Calculated properties

| compound | space group | theory | result |
|---|---|---|---|
| C22H36CoN6O12 | P-1 | r2SCAN+rVV10 | hole eff. mass (b direction) 24 m0 |
| CePH | P63/mmc | r2SCAN | hole effective mass m_h* in the (001) plane 1.6 m0; m*_h,∥c 0.63 m0 |